Ni3Ag3In2 (space group Pm) / GGA-PBEsol / mean In-site bond distance (CN = 11) 2.760 Å